Simulation summary

Formula & Symmetry & Case & Theory & Remark & Isotropic hyperfine parameter a(⁶⁹Ga) [MHz] & b(⁶⁹Ga) (axial hf term, A∥ = a + 2b) [MHz] \\
\hline
wurtzite gallium(III) nitride & P6_3mc & interstitial W atom, charge +1, spin 1/2, about Cs symmetry, nucleus: Ga with 4 N at 1.88 to 1.96 Å, 3.51 Å from the atom with the most spin & PBEsol on HSE06 geometries & the isotropic part lacks core polarization & 71.6 & 3.18 \\
zinc-blende gallium(III) phosphide & - & defect pair of O incorporated on the P sublattice and N incorporated on the P sublattice, charge 0, spin 1/2, about Cs symmetry, nucleus: Ga with 1 N at 2.02 Å and 3 P at 2.38 to 2.40 Å, 3.35 Å from the atom with the most spin & DD-PBE0 on HSE06 geometries & the isotropic part lacks core polarization & 105 & 4.75 \\
monoclinic gallia & - & defect pair of an interstitial H atom and Ca incorporated on the Ga sublattice, charge +1, spin 1/2, on the Ga site with 6 O at a mean 2.00 Å, about C1 symmetry, nucleus: Ga with 6 O at 1.94 to 2.07 Å, 2.07 Å from the atom with the most spin & HSE06 hybrid DFT & the isotropic part lacks core polarization & -43.0 & -0.52 \\
zinc-blende gallium(III) arsenide & - & defect pair of an interstitial H atom and an As-on-Ga antisite, charge 0, spin 1/2, about C3v symmetry, nucleus: Ga with 4 As at 2.45 Å, 6.08 Å from the atom with the most spin, mean of 3 alike & r2SCAN on HSE06 geometries & this charge is never the stable one; rough, as it's sensitive to the k-mesh; the isotropic part lacks core polarization; in a test radical the isotropic part was over 25% off the all-electron value & 11.3 & 1.41 \\
indium gallium zinc oxide & P2/m & defect pair of N incorporated on the O sublattice and N incorporated on the O sublattice, Ga and Zn ordered in rows, charge -1, spin 1/2, on the O site with 2 Ga and 2 Zn at a mean 2.03 Å and the O site with 2 Ga and 2 Zn at a mean 2.03 Å, about C1 symmetry, nucleus: Ga with 2 N at 1.87 to 1.94 Å and 2 O at 1.90 to 1.98 Å, 1.94 Å from the atom with the most spin & DD-PBE0 on HSE06 geometries & the isotropic part lacks core polarization & -97.2 & -1.64 \\
rutile germanium oxide & - & defect pair of Ga incorporated on the Ge sublattice and Ga incorporated on the Ge sublattice, charge 0, spin 1, about Cs symmetry, nucleus: Ga with 6 O at 1.87 to 2.08 Å, part of the defect, 2.04 Å from the atom with the most spin & r2SCAN on HSE06 geometries & the isotropic part lacks core polarization; in a test radical the isotropic part was over 25% off the all-electron value & -34.9 & -0.69 \\